Task: estimate the HSE06 hybrid DFT result for the (100) surface plane of Y₄N₃ [I4/mmm] (7.3 Å film).
Answer: E_vac − E_F 1.97 eV

Task: estimate the r2SCAN meta-GGA result for a film, in (100) orientation, of Ta₄Co₅ (about 12 Å thick ({110} on the underlying cubic axes)).
Answer: E_vac − E_F 3.93 eV